Computed values

In3VO4 (Imm2) was studied in MS1, where its hole mass (harmonic mean over directions) equals 0.373 m_e.
Within LDA, Zn5SSe2Te2 (I-4m2) is found to have a hole mass (harmonic mean over directions) of 0.220 m_e.
Within vdW-DF2, BaAgF5 (P-1) (remark: doubtful) is found to have a hole mass (harmonic mean over directions) of 6.855 m_e.
In2Ga3As4Sb (Imm2) was studied in r2SCAN (remark: doubtful: the gap is so narrow that the bands may be inverted), where its hole mass (harmonic mean over directions) equals 0.054 m_e.
2H-indium arsenide was studied in HISS, where its hole mass (harmonic mean over directions) equals 0.123 m_e. Measurements on InAs (phase not stated) find a hole mass of 0.4 m_e (4 K).
An ultrathin sheet of orthorhombic silicon diphosphide (Pnma) (1 ML) was studied in rVV10, where its hole mass (harmonic mean over directions) equals 1.650 m_e.
An ultrathin sheet of MoSSe (Pnnm) (3 layers thick) was studied in rVV10, where its hole mass (harmonic mean over directions) equals 0.927 m_e.
KHBr2 (P63/mmc) was studied in HSE06 (remark: doubtful), where its hole mass (harmonic mean over directions) equals 1.476 m_e.
Zn4SbPN6 (Cm) was studied in r2SCAN, where its hole mass (harmonic mean over directions) equals 0.865 m_e.
Within vdW-DF2, W2Mo3S5Se5 (Cm) is found to have a hole mass (harmonic mean over directions) of 0.850 m_e.
Within vdW-DF2, Pb2GeBr6 (P-31m) is found to have a hole mass (harmonic mean over directions) of 0.933 m_e, a shear modulus (Hill average) of 6.88 GPa, a Young's modulus (Hill average) of 17.95 GPa, an elastic constant C11 of 32.53 GPa, an elastic constant C12 of 11.19 GPa and an elastic constant C13 of 10.01 GPa.
Ge3C5 (Cm) was studied in GFN1-xTB (tight binding), where its hole mass (harmonic mean over directions) equals 0.606 m_e and its highest zone-centre vibration of the computed cell equals 894.2 cm⁻¹.